First-principles data

[HSE06 on r²SCAN geometries] InGaZnO4 in the amorphous state, In atom (bonded to 5 O; to 6 O without the defect; 2.22 Å from the defect) at an O vacancy (charge +2; the missing O was bonded to 3 In and 1 Ga; nearest metals In at 2.2 Å, Ga at 2.2 Å, In at 2.4 Å, In at 2.9 Å and Zn at 3.5 Å) (remark: such values missed their lab check, which had only other elements; a learned potential made the glass): nuclear quadrupole interaction constant C_Q(¹¹⁵In) = 195 MHz